According to ωB97X-D3(BJ), gaseous Li(MeCp) (name: (methylcyclopentadienyl)lithium) has a shortest central atom–ligand distance d(Li–C) of 2.078 Å and a longest center-to-ligand Li–C distance of 2.098 Å.